DFT results

formula  symmetry  functional  result
ordered CdTe0.5S0.5  R3m, rhombohedral  r2SCAN+rVV10  √⟨u²⟩ per Cartesian component for Cd at 298 K 0.156 Å; √⟨u²⟩ per Cartesian component for Te at 298 K 0.147 Å; √⟨u²⟩ per Cartesian component for S at 298 K 0.129 Å
Ga2GeSe  I-42d  r2SCAN  √⟨u²⟩ per Cartesian component for Ga at 298 K 0.103 Å; √⟨u²⟩ per Cartesian component for Ge at 298 K 0.095 Å; √⟨u²⟩ per Cartesian component for Se at 298 K 0.091 Å
Co21Sn2B6  Fm-3m, cubic  r2SCAN  √⟨u²⟩ per Cartesian component for Co at 298 K 0.070 Å; √⟨u²⟩ per Cartesian component for Sn at 298 K 0.075 Å; √⟨u²⟩ per Cartesian component for B at 298 K 0.081 Å
Zr(PO4)F  C2/c, monoclinic  r2SCAN  √⟨u²⟩ per Cartesian component for Zr at 298 K 0.078 Å; √⟨u²⟩ per Cartesian component for P at 298 K 0.080 Å; √⟨u²⟩ per Cartesian component for O at 298 K 0.108 Å; √⟨u²⟩ per Cartesian component for F at 298 K 0.113 Å
boron oxide-II  -  r2SCAN  √⟨u²⟩ per Cartesian component for B at 298 K 0.056 Å; √⟨u²⟩ per Cartesian component for O at 298 K 0.058 Å
GaNbO4 (gallium niobate)  Pnc2, orthorhombic  r2SCAN  √⟨u²⟩ per Cartesian component for Ga at 298 K 0.069 Å; √⟨u²⟩ per Cartesian component for Nb at 298 K 0.059 Å; √⟨u²⟩ per Cartesian component for O at 298 K 0.073 Å
AgCu2MnSe4  I-42m, tetragonal  r2SCAN  √⟨u²⟩ per Cartesian component for Ag at 298 K 0.185 Å; √⟨u²⟩ per Cartesian component for Cu at 298 K 0.159 Å; √⟨u²⟩ per Cartesian component for Mn at 298 K 0.139 Å; √⟨u²⟩ per Cartesian component for Se at 298 K 0.145 Å
Ga3PSe3  Pmn21, orthorhombic  r2SCAN  √⟨u²⟩ per Cartesian component for Ga at 298 K 0.100 Å; √⟨u²⟩ per Cartesian component for P at 298 K 0.088 Å; √⟨u²⟩ per Cartesian component for Se at 298 K 0.105 Å
NiAs-type titanium monoantimonide  P63/mmc, hexagonal  r2SCAN  √⟨u²⟩ per Cartesian component for Ti at 298 K 0.085 Å; √⟨u²⟩ per Cartesian component for Sb at 298 K 0.079 Å
BiSb3Te6  Cm, monoclinic  r2SCAN+rVV10  √⟨u²⟩ per Cartesian component for Bi at 298 K 0.121 Å; √⟨u²⟩ per Cartesian component for Sb at 298 K 0.127 Å; √⟨u²⟩ per Cartesian component for Te at 298 K 0.110 Å
Y3Ag3TeS8  R-3m, rhombohedral  r2SCAN  √⟨u²⟩ per Cartesian component for Ag at 298 K 0.237 Å; √⟨u²⟩ per Cartesian component for Y at 298 K 0.116 Å; √⟨u²⟩ per Cartesian component for Te at 298 K 0.103 Å; √⟨u²⟩ per Cartesian component for S at 298 K 0.115 Å
ordered Mg0.5Zn0.5S  Cm, monoclinic  r2SCAN  √⟨u²⟩ per Cartesian component for Mg at 298 K 0.109 Å; √⟨u²⟩ per Cartesian component for Zn at 298 K 0.109 Å; √⟨u²⟩ per Cartesian component for S at 298 K 0.099 Å